* clean (100) face of TiN versus amorphous Si3N4 carrying 4.3 NH2 and 4.3 NH groups per square nanometer, initial uptake of bis(ethylcyclopentadienyl)ruthenium after the inhibitor CF3COOH (100 Pa; a layer with a one-molecule gap in each cell wherever it stays), precursor at 10 Pa: transition-state theory on rev-vdW-DF2//r2SCAN+rVV10 (no better than guessing on published processes) (remark: this method missed its lab check on sticking probabilities; first steps on ideal surfaces, not a film's selectivity; one patch of a glass that a learned potential made; the slab has a lower form; this approach missed its lab check on selectivity; uptake on Si3N4 may be too high; uptake on TiN(100) may be too low) base-10 logarithm of the TiN(100)-to-Si3N4 uptake rate ratio at 150 °C -32.4, base-10 logarithm of the TiN(100)-to-Si3N4 uptake rate ratio at 250 °C -26.1, base-10 logarithm of the TiN(100)-to-Si3N4 uptake rate ratio at 350 °C -21.8